ordered Zr0.5Hf0.5Br2Cl (C2/m)
functional: rVV10
density of states within about 0.4 eV of the Fermi level: 0.311 states/eV per atom

ordered Ta0.25Nb0.75S2 (P2/m), v_S⁰ (site 1 of 4), 24-atom cell
functional: GFN1-xTB (tight binding)
density of states within about 0.4 eV of the Fermi level: 0.940 states/eV per atom

C3 Ge1 Si3 Sn1 (P3m1), v_Ge⁰, under -1.5% of biaxial strain in the (0001) plane (on the ordered crystal's own axes), 32-atom cell
functional: PBEsol
remark: doubtful
density of states within about 0.4 eV of the Fermi level: 0.109 states/eV per atom

TiMoN2 (P-6m2), under +0.8% of biaxial strain in the (0001) plane
functional: LAK
density of states within about 0.4 eV of the Fermi level: 0.281 states/eV per atom

N4 Nb3 V1 (P-6m2)
functional: LAK
density of states within about 0.4 eV of the Fermi level: 0.233 states/eV per atom

lithium (Im-3m), Ag_Li, 1 in 54
functional: PBEsol
density of states within about 0.4 eV of the Fermi level: 0.480 states/eV per atom

ordered Ga0.5In0.5Sb (P3m1), v_In⁰, 36-atom cell
functional: PBE
density of states within about 0.4 eV of the Fermi level: 0.219 states/eV per atom

ordered NbMoSe1.5S1.5 (Pm)
functional: GFN1-xTB (tight binding)
density of states within about 0.4 eV of the Fermi level: 0.541 states/eV per atom
shear modulus (Hill average): 39.78 GPa
Young's modulus (Hill average): 99.14 GPa
highest zone-centre vibration of the computed cell: 352.2 cm⁻¹
energy of mixing from NbMoSe3 and NbMoS3 in the P21/m structure: -16.48 meV/atom
Poisson's ratio (Hill average): 0.246

O4 Ta1 V1 (Pmn21)
functional: AM05+U
density of states within about 0.4 eV of the Fermi level: 0.230 states/eV per atom
spin polarisation near the Fermi level: 58.26 %
largest spin moment on one atom: 1.869 μB

skutterudite LaRu4P12, Ir_Ru, 1 in 8
functional: BLYP
density of states within about 0.4 eV of the Fermi level: 0.195 states/eV per atom

B4N3As (P3m1), C substituting for N (site 2 of 3), 8.33% C
functional: PBEsol
density of states within about 0.4 eV of the Fermi level: 0.058 states/eV per atom

ordered Ti2In0.5Al0.5C (P-6m2), B_C, 1 in 8
functional: PBEsol
density of states within about 0.4 eV of the Fermi level: 0.401 states/eV per atom